Computed values

Within B3LYP-D4/C-PCM, the first transition state in the aqueous oxidation of the Si-H bond of Si(SiH3)(OH)2-H (a cluster model of silicon) by H2O2 with HF (3 further explicit waters, etchant at 1 mol/L, its parts already together, multistep oxidation; at this point: Si-O forms and 2 H transfers) is found to have a Si-H distance (bond to the leaving group) of 1.486 Å, a magnitude of the imaginary frequency of 417 cm-1, a Si-O distance (forming bond) of 1.867 Å and an angle between the forming bond and the bond to the leaving group of 91 degrees.
Re on Ti's site in rutile TiO2 [P42/mnm] (net spin 3 μB at charge 0 and 4 μB at charge -1) was studied in DD-r²SCAN (remark: the spin is unsure; depends on the cell's size; such values missed their lab check), where its relaxation energy (charge 0, from the geometry of charge -1) equals 0.80 eV, its Huang Rhys factor (charge 0, from the geometry of charge -1) equals 17, its effective phonon energy (charge 0, along the 0/-1 configuration coordinate) equals 40 meV and its effective phonon energy (charge -1, along the 0/-1 configuration coordinate) equals 34 meV.
Within r²SCAN+rVV10, a SnS-type SiGeSeTe monolayer with Si and Te on top and Ge and Se on the bottom (uniform polarization reversal at fixed lattice, s is the path length over all atoms) (remark: not checked against measurements; the gap closes away from the polar form, so it's sensitive to the k-mesh) is found to have an energy relative to the start at s = 0.09 Å of 10.7 meV per 4-atom cell, an energy relative to the start at s = 0.22 Å of 70.1 meV per 4-atom cell, an energy relative to the start at s = 0.32 Å of 126.5 meV per 4-atom cell, an energy relative to the start at s = 0.42 Å of 166.4 meV per 4-atom cell and an energy relative to the start at s = 0.56 Å of 186.3 meV per 4-atom cell.
An O atom (bonded to 4 Zn; 2.90 Å from the defect) at an O vacancy holding one H (charge +1; as H on metal; the missing O was bonded to 2 Ga and 2 Zn; nearest metals Ga at 1.8 Å, Ga at 2.1 Å, Zn at 2.4 Å, Zn at 2.4 Å and Zn at 3.5 Å) in amorphous Ga-Zn oxide (Ga:Zn = 1:1) was studied in HSE06 on r²SCAN geometries (remark: such values missed their lab check; a learned potential made the glass), where its quadrupole coupling C_Q of ¹⁷O equals 2.88 MHz.